Computed values

DFT-r2SCAN run on BaYPdNiO5 (P4mm), on the lattice of BaYCuNiO5 finished: density of states N(E) averaged over approximately EF ± 0.2 eV = 0.261 states/eV per atom
DFT-r2SCAN run on FeNiAg2 (No. 99), lattice parameters set to FeNiCu2 values finished: density of states N(E) averaged over approximately EF ± 0.2 eV = 0.495 states/eV per atom, average electron speed at the Fermi level = 4.950 10⁵ m/s, spin polarisation of the electronic states near the Fermi level = -46.71 %, maximum atom-resolved spin moment = 2.667 Bohr magnetons
revTPSS run on Hf2VIn (No. 123) finished: density of states N(E) averaged over approximately EF ± 0.2 eV = 1.038 states/eV per atom, average electron speed at the Fermi level = 2.860 10⁵ m/s
TPSS run on HfAuZn4 (No. 191), uniaxial strain ε = -0.8% along [0001] finished: density of states N(E) averaged over approximately EF ± 0.2 eV = 0.352 states/eV per atom
DFT-HSE06 run on ZrTiCu (No. 65) finished: density of states N(E) averaged over approximately EF ± 0.2 eV = 0.366 states/eV per atom, G_VRH = 56.67 GPa, modulus of elasticity (Hill average) = 146.3 GPa, VRH Poisson's ratio = 0.291, polycrystalline longitudinal sound velocity = 5.469 km s⁻¹, polycrystalline transverse sound velocity = 2.971 km s⁻¹
DFT (LDA) run on NbSn2Se2S4 (C2/m) finished: density of states N(E) averaged over approximately EF ± 0.2 eV = 0.275 states/eV per atom
WC run on TiMoCN (No. 160) finished: density of states N(E) averaged over approximately EF ± 0.2 eV = 0.391 states/eV per atom, average electron speed at the Fermi level = 5.266 10⁵ m/s
LDA (VWN) run on Ti2VNi3 (R-3m) finished: density of states N(E) averaged over approximately EF ± 0.2 eV = 1.380 states/eV per atom
WC run on Nb2AlC MAX phase (No. 194), +1.2% shear, axes [1-100] and [11-20] finished: density of states N(E) averaged over approximately EF ± 0.2 eV = 0.401 states/eV per atom
DFT-PBEsol run on MnCo4Al5 (No. 123), lattice parameters set to MnCo4Ga5 values finished: density of states N(E) averaged over approximately EF ± 0.2 eV = 0.421 states/eV per atom, spin polarisation of the electronic states near the Fermi level = 4.04 %, maximum atom-resolved spin moment = 2.219 Bohr magnetons, magnetocrystalline anisotropy energy E_MCA (positive favors an easy axis) = 0.049 meV per atom, magnetocrystalline anisotropy energy density (positive for an easy axis) = 0.669 MJ/m³, M_orb for the most magnetic atomic species = 0.030 Bohr magnetons
rMS-RPBEl run on Sc4AgCu2Zn (No. 166) finished: density of states N(E) averaged over approximately EF ± 0.2 eV = 0.680 states/eV per atom
DFT-r2SCAN run on BaRuO3 (No. 186), (10-10) biaxial strain, ε = -1.5% finished: density of states N(E) averaged over approximately EF ± 0.2 eV = 0.712 states/eV per atom, strain energy = 4.381 meV per atom, mean in-plane stress σ∥ (positive = tensile) = -2.902 GPa